Calculations on a Sc–Si defect pair (ScAl–SiAl) in AlN (charge 0, spin 1/2, about C1 symmetry, nucleus: Al with 4 N at 1.87 to 1.94 Å, 2.97 Å from the atom with the most spin) with r2SCAN on HSE06 geometries yield a ²⁷Al nuclear quadrupole coupling constant (NQCC) of -3.26 MHz and a local spin population from Voronoi analysis of 0.098 electrons.

With PBEsol on HSE06 geometries, we obtain for an Au interstitial ($\mathrm{Au_{i}}$) in α-Al$_{2}$O$_{3}$ (charge 0, spin 1/2, about C1 symmetry, nucleus: Al with 5 O at 1.79 to 1.95 Å, 2.28 Å from the atom with the most spin) (remark: this charge is never the stable one) a ²⁷Al nuclear quadrupole coupling constant (NQCC) of -9.33 MHz and a local spin population from Voronoi analysis of 0.052 electrons.

Calculations on an Al–vacancy defect pair (AlSi–VO) in HfSiO$_{4}$ (space group I4$_{1}$/amd) (charge 0, spin 1/2, about Cs symmetry, nucleus: Al with 3 O at 1.72 Å, part of the defect and with the most spin) with r2SCAN on HSE06 geometries yield a ²⁷Al nuclear quadrupole coupling constant (NQCC) of 12.4 MHz and a local spin population from Voronoi analysis of 0.409 electrons.